Calculated properties

crystal	system	method	remark	initial-state In 1s core-level binding energy shift relative to the In average in the defect-free film [eV]	initial-state In 1s core-level binding energy shift relative to the same atom in the defect-free structure [eV]
amorphous InGaZnO4 of low density (5.24 g/cm³)	In atom (with a share of the trapped electrons; neighbours O at 2.17, 2.23, 2.25 and 2.35 Å; nearest metal Ga at 2.70 Å; 1.94 Å from the defect) at an O vacancy (charge 0; the missing O was bonded to 1 In, 1 Ga and 1 Zn; nearest metals Ga at 1.5 Å, In at 1.9 Å, Zn at 3.0 Å, Zn at 3.4 Å and Zn at 3.7 Å)	r2SCAN meta-GGA	not checked against measurements; a learned potential made the glass; with the core hole its sign may differ	0.63	0.19